First-principles data

Crystal  Symmetry  Case  Method  Remark  Work function [eV]
Ge3C  P3m1  (11-20) surface, 5.4 Å film  LDA  -  4.6
CoMn  R-3m  (10-10) surface, 4.2 Å film  PBE  doubtful  4.3
HfPtSe₃Te  Pm, monoclinic  2D slab, N = 2 layers  rev-vdW-DF2  doubtful  5.1
CeAl3  Pm-3m  (111) surface, 19.9 Å film  r2SCAN  -  3.4
HfSTe  P3m1, trigonal  2D slab, N = 4 layers  vdW-DF-cx  doubtful  4.9
LiPt  -  (112̄0)-cut slab, approx. thickness 8 Å, In instead of the outermost Li  LDA  -  4.3
AuCdSn8  C222  (010) surface, 17.7 Å film  PBEsol  -  4.0
WGeSi  -  (100)-cut slab, approx. thickness 8 Å, Pt instead of the outermost Ge  PBEsol  -  4.9